1. Hf12TiAl3 (P4/mmm): r²SCAN density of states within about 0.4 eV of the Fermi energy 0.932 states/eV per atom
2. Au3Cu (Pm-3m), Cr substituting for Au, 16.7% Cr: GGA-PBEsol density of states within about 0.4 eV of the Fermi energy 0.359 states/eV per atom, spin polarization near E_F 4.96 %, net spin magnetisation per cell 4.357 Bohr magnetons, largest atomic spin magnetic moment 3.721 Bohr magnetons
3. trigonal Ta2Nb2CN3 (P-3m1), O_{N} center (next to 6 Ta), 8.33% O: r²SCAN+SOC density of states within about 0.4 eV of the Fermi energy 0.326 states/eV per atom
4. VNiGa (P63/mmc), neutral V-on-Ga antisite, 36-atom cell: r²SCAN (remark: doubtful) density of states within about 0.4 eV of the Fermi energy 0.720 states/eV per atom, spin polarization near E_F 9.59 %, net spin magnetisation per cell 0.351 Bohr magnetons, largest atomic spin magnetic moment 1.648 Bohr magnetons
5. trigonal MgZrPd (P31m), Va_{Mg}[0] center, 27-atom cell: r²SCAN density of states within about 0.4 eV of the Fermi energy 0.735 states/eV per atom
6. tetragonal Cu2ZnAlSe4 (I-42m): LDA density of states within about 0.4 eV of the Fermi energy 0.486 states/eV per atom
7. ZrRu2SiGe (I4mm): optB88-vdW density of states within about 0.4 eV of the Fermi energy 0.458 states/eV per atom
8. monoclinic Mg6Pt5Ag (P2/m): HISS density of states within about 0.4 eV of the Fermi energy 0.193 states/eV per atom
9. rhombohedral TaNb5C3 (R3): HSE06 density of states within about 0.4 eV of the Fermi energy 0.263 states/eV per atom
10. D022 NbAl3: GGA-PBEsol density of states within about 0.4 eV of the Fermi energy 0.180 states/eV per atom
11. CaCo2SiGe (I4mm): v2-sregTM density of states within about 0.4 eV of the Fermi energy 0.479 states/eV per atom
12. hexagonal Co3Si (P63/mmc), Be_{Si} center, 1 in 6: OFR2 (remark: doubtful: the cells may be in different spin or electronic states, so their differences needn't come from the stated change) density of states within about 0.4 eV of the Fermi energy 1.170 states/eV per atom, net spin magnetisation per cell 20.94 Bohr magnetons